Calculated properties

According to r2SCAN on HSE06 geometries, the calcium-calcium pair (CaAl–CaAl) in wurtzite aluminum nitride (P6_3mc, No. 186) (charge +1, spin 3/2, about C1 symmetry, nucleus: Al with 4 N at 1.86 to 1.90 Å, 3.92 Å from the atom with the most spin) (remark: the ground state is unsure) has a ²⁷Al CQ of 5.81 MHz and a Voronoi spin population of the atom of -0.006 electrons.
According to LAK on r2SCAN geometries, a Ga atom (bonded to 5 O; 3.92 Å from the defect) at an O vacancy (charge +2; the missing O was bonded to 1 In and 2 Ga; nearest metals Ga at 2.1 Å, Ga at 2.4 Å, In at 2.5 Å, Ga at 3.6 Å and Ga at 3.6 Å) in amorphous In-Ga-O with In:Ga = 1:5 (remark: such values missed their lab check; a learned potential made the glass; includes a lasting rearrangement of the glass; the sign means little, as η is near 1) has a ⁷¹Ga QCC (C_Q) of 13.0 MHz.
At the r2SCAN on HSE06 geometries level, Bi on Si's site in alpha-quartz SiO2 (P3221) (charge 0, spin 1/2, about C1 symmetry, nucleus: O with 1 Si at 1.60 Å and 1 Bi at 2.02 Å, 3.15 Å from the atom with the most spin) shows a ¹⁷O CQ of -5.85 MHz and a Voronoi spin population of the atom of 0.064 electrons.
At the r2SCAN+rVV10 level, initially bare Au(100), after adsorbing 11.9 F per nm² (1.34 nm² cell) (remark: a rebuilt layer, which a real surface needn't reach) shows a number of cleaved back bonds in the supercell of 25.
At the optB86b-vdW on r2SCAN geometries level, tin impurity atoms dissolved in divanadium nitride (P-31m, No. 162) (rich limits set by the pure elements or spontaneous vacancies, ignoring other compounds) (remark: not checked against measurements) shows a Q_int (equilibrium, V-rich, from the most stable site) of 5.06 eV and a Q_int (equilibrium, N-rich, from the most stable site) of 6.70 eV.
According to HSE06-D3//r2SCAN+rVV10, CF2 adsorbate on Si(111) with a complete Si–F termination layer (coverage 0.87 per nm², intact) (remark: not checked against measurements; an idealized termination; at best metastable, as a reacted form is lower in r2SCAN+rVV10) has an adsorption energy (negative if bound) of -0.11 eV.
At the PBEsol with a finer k-mesh on r2SCAN+rVV10 geometries level, a short-circuited W(110)/wurtzite Al0.67Sc0.33N(0001)/W(110) capacitor (8 cation planes thick, ordered alloy with zigzag chains of the rarer cation, bcc W strained to fit the film, abrupt single-domain model, with 2/3 N added for each outermost cation at its top interface, at the bottom electrode) (remark: the same calculation in r2SCAN+rVV10 missed its lab check; an electrode reconstructed; includes any change in the interface's bonding) shows a ΔΦB for electrons (P away from electrode − P toward electrode) of -0.43 eV.
At the DD-PBE0 on HSE06 geometries level, the aluminum-nitrogen pair (AlIn–NO) in cubic indium(III) oxide (charge +2, spin 1/2, on the In site with 6 O at a mean 2.19 Å, about C1 symmetry) shows a total net spin on aluminum atoms of 0.00 electrons, a total net spin on indium atoms of 0.02 electrons, a total net spin on nitrogen atoms of 0.71 electrons and a total net spin on oxygen atoms of 0.27 electrons.
At the ωB97M-V/SMD//B3LYP-D4 level, the third transition state (TS3) in the aqueous cleavage of the Si-Si bond of Si(SiH3)3-SiH3, a cluster model of silicon, by NH2O⁻ (3 further explicit waters, etchant at 1 mol/L, associative path; at this point: H transfer) shows an IAO charge on the central Si atom of 0.48 e and an IAO partial charge of the leaving silicon atom of 0.05 e.
According to ωB97M-V/SMD//B3LYP-D4 with no outer waters, the aqueous conversion of [Sn(C2H8NO)2(OH)2]²⁺ (distorted seesaw, singlet, ligand bound by 2 alcohol OH, protonated at amine N ×2 and coordinated alcohol O ×2) to [Sn(C2H7NO)2]²⁺ (seesaw, singlet, ligand bound by 2 alcohol OH and 2 amine N, protonated at coordinated alcohol O ×2) (balanced by liquid water; ligand, in any protonation state: ethanolamine) (remark: not checked against measurements) has a change in standard Gibbs free energy at 25 °C of -10.7 kJ mol⁻¹.
At the PBEsol on HSE06 geometries level, Mn on Si's site in 3C-SiC (F-43m) (3C polytype, charge -2, spin 5/2, about Td symmetry, nucleus: Mn with 4 C at 2.06 Å, part of the defect and with the most spin) shows a Voronoi spin population of the atom of 3.450 electrons.
According to optB86b-vdW, a bilayer of GaSe-type Ga2SSe (S-Ga-Ga-Se from the bottom) on PtSe2 midway between AbC AccA and AbC BaaB stacking (sites lettered from the bottom, anions in capitals, strained to a common lattice) (remark: not checked against measurements; sensitive to the choice of valence shells) has an energy relative to AbC AccA stacking of 16.32 meV per unit cell and an interlayer separation measured between the facing planes of atoms of 3.173 angstrom.
At the spin-polarized r2SCAN+rVV10 on geometries relaxed without spin level, a polar Pca2_1 Hf0.5Zr0.5O2(001) slab between the Nb faces of two NbN(111) electrodes shorted together (8 cation planes thick, ordered alloy, rock-salt NbN strained to fit the film, abrupt single-domain model, polarization counted from cubic fluorite) (remark: the same calculation in HSE06 missed its lab check; an electrode reconstructed; electrons in the film probably pin an interface's barrier) shows an n-type SBH (polarization into the interface) of 0.37 eV.
At the ωB97M-V/C-PCM//B3LYP-D4 level, the aqueous-phase hydrolysis of the Si-Ge linkage by water in the Si(OH)3-Ge(GeH3)3 cluster representing SiGe (3 further explicit waters, in pure water, associative path) (remark: this method missed its lab check; the change with temperature is unreliable; ωB97M-V's barriers for Ge and SiGe are far above those from measured etch rates) shows a base-10 logarithm of the per-bond Eyring rate (s⁻¹) in neat water at 80 °C of 1.3 and a base-10 logarithm of the per-bond Eyring rate (s⁻¹) in neat water at 160 °C of 1.8.
According to optB88-vdW on rev-vdW-DF2 geometries, an ordered monolayer of the carboxylic acid C8H8O2 (R-COOH → RCOO* + ½ H2, R = benzyl) on bare Rh(111) (4.02 molecules per nm², 2 per cell) (remark: not checked against measurements; noisy by about 0.05 eV) has a substrate work function before coating of 5.45 eV.
At the DFT (r2SCAN) level, Be migration by the vacancy mechanism in V2AlC (P63/mmc) (on Al's site, paired with a vacancy of Al) shows a magnetic moment of Be at the transition state of 0 μ_B, a defect relaxation volume in the saddle-point configuration of -2.8 Å³, a shortest Be–V separation in the transition-state geometry of 2.68 angstrom and a shortest Be–Al separation in the transition-state geometry of 2.75 angstrom.
At the rev-vdW-DF2 level, IrCl(CO)3 adsorbed on Si-terminated IrSi(011) (axes b < a < c) carrying 7.6 preadsorbed Si per nm² (1.57 nm² cell) (remark: this method missed its lab check on clean surfaces; an adsorbed state may be short-lived; it may split as it lands) shows an adsorption energy E_ads (negative = bound) of -2.90 eV and an E_ads − E_ads(clean surface), positive if weaker of 0.06 eV.
At the r2SCAN-D4/SMD//B3LYP-D4 level, the aqueous cleavage of the Si-O bond of Si(NH2)2(OH)-OSiH3 (a cluster model of silicon oxynitride) by HO2⁻ (keeping its O-O bond) (3 further explicit waters, etchant at 1 mol/L, associative path) (remark: this method missed its lab check; the change with temperature is unreliable; probably overstates the barrier, as another protonated group would leave first) shows a log10 of the Eyring rate constant per bond (s⁻¹) at 80 °C and 1 M etchant of 3.6.
At the PBEsol on r2SCAN geometries level, vacancy-mediated migration of yttrium in nickel monoaluminide (Pm-3m, No. 221) (starting from Y on Ni's site and a vacancy of Ni, whose lowest pair has Y moved to Al's site) (remark: the same calculation in r2SCAN missed its lab check; may not be converged with the cell's size; an upper bound) shows a Q at fixed vacancy concentration of 2.14 eV.
According to HSE06-D3(BJ)//r2SCAN+rVV10, the reaction O-H* + AlMeCl2 → O-AlCl2* + CH4 (first ligand exchange) on hydroxylated α-Al2O3(0001), with 15.3 bridging OH per nm² (1.37 nm² cell) has a theoretical thin-slab Eg including surface states prior to reaction of 5.65 eV, a highest occupied level of the slab relative to the vacuum level before the reaction of -6.33 eV, a pre-reaction slab LUMO (vs. vacuum) of -0.68 eV, a theoretical HOMO–LUMO gap of the thin slab at the TS (including surface states) of 5.69 eV, a theoretical thin-slab band gap including surface states after the reaction and removal of any gaseous product of 5.91 eV and a slab HOMO energy vs. vacuum after reaction (any gas-phase product removed) of -7.53 eV.
At the PBEsol ΔSCF on HSE06 geometries level, an O atom (bonded to 1 Hf at 2.01 Å and 2 Zr at 2.18 to 2.20 Å; 2.7 Å from the defect's centre; 1.9 Å into the amorphous Hf0.5Zr0.5O2 from the SiO2/Hf0.5Zr0.5O2 interface nearest the channel's lower face) at an O vacancy (charge 0; 2.8 Å into the amorphous Hf0.5Zr0.5O2 from the SiO2/Hf0.5Zr0.5O2 interface nearest the channel's lower face) in a stack of Hf0.5Zr0.5O2/SiO2 on a (001)-oriented silicon substrate (remark: atoms' shifts narrowly missed their lab check; one small model of the interface; a final state kept from drawing electrons into an empty level; without the defect, a final state kept from drawing electrons into an empty level) shows an O 1s BE shift vs. the same atom without the defect of -0.02 eV, an O 1s ΔBE, initial-state part (with defect minus without, same atom) of 0.09 eV and an O 1s chemical shift due to final-state effects, relative to the same atom in the defect-free system of -0.11 eV.
At the DFT (r2SCAN) level, interstitial fluorine at the commensurate Ti(0001)/RuAl(110) interface (one solute atom per 1.26 nm², matched at 10:18 surface cells, rotated by 5.3°, Ti strained by -2.2% and -4.2%) (remark: not checked against measurements; an idealized interface, with no sites tried inside the Ti; a lower, rearranged form isn't counted; the conductor would break within itself first) shows a surface segregation energy of an interstitial solute from bulk RuAl onto the RuAl fracture surface (< 0 when bound) of -4.50 eV.
At the harmonic transition-state theory on RPBE//rev-vdW-DF2 level, ZrBr2* + H* → ZrBr* + HBr* on the Si-terminated (021) surface of ZrSi2, indexed with axes c < a < b (remark: only an estimate, as no saddle converged) shows a common logarithm of the rate constant of the forward reaction in s⁻¹ per site, at 200 °C and unit coverages of -6.5, a common logarithm of the rate constant of the forward reaction in s⁻¹ per site, at 300 °C and unit coverages of -3.0, a common logarithm of the rate constant of the forward reaction in s⁻¹ per site, at 400 °C and unit coverages of -0.5 and a log10 of the reverse rate constant in s⁻¹ at 300 °C, per site at unit coverages of 12.9.
At the LAK on r2SCAN geometries level, a Zn atom (neighbours O at 1.92, 2.00, 2.01 and 2.02 Å; nearest metal Zn at 2.92 Å; 3.98 Å from the defect) at an O vacancy with one H 2.9 Å away (charge 0; as H on metal; the missing O was bonded to 3 In and 1 Ga; the metals nearest to the vacant site are In at 1.8 Å, In at 2.2 Å, Ga at 2.2 Å, In at 3.4 Å and In at 3.6 Å) in a-InGaZnO4 (remark: a learned potential made the glass; it may ionize in a larger cell; this form is never the stable one in HSE06) shows a s-like net spin within the atom's PAW radius of 0.003 electrons, a p contribution to the atom's net spin in its projector augmented-wave (PAW) sphere of 0.002 electrons and a d-orbital spin population in the atom's PAW sphere of 0.001 electrons.